Calculated properties

r²SCAN run on intermetallic SrHfTiIr2 (space group I-4m2) finished: shear modulus = 26.0 GPa, Young's modulus = 72.8 GPa, Poisson ratio = 0.40, density = 10.8 g/cm³, hydrostatic bulk modulus = 122 GPa, universal anisotropy index = 2.5
r²SCAN+rVV10 shifted to the HSE06 gap run on rubidium potassium telluride (RbKTe2) (space group P-62m) finished: refractive index at 589 nm (across c) = 1.91, refractive index at 589 nm (along c) = 2.85
r²SCAN run on intermetallic Au8In2Al (space group C2/m) finished: field gradient Vzz (In) = -7.21 ×10²¹ V/m², field gradient's asymmetry (In) = 0.91, quadrupole coupling size (In) = 135 MHz, highest NQR line (In) = 20.9 MHz, field gradient Vzz (Al) = -0.78 ×10²¹ V/m², field gradient's asymmetry (Al) = 0.95
r²SCAN run on AcNiGa2 (space group Cmmm) finished: energy of formation = -0.6 eV per atom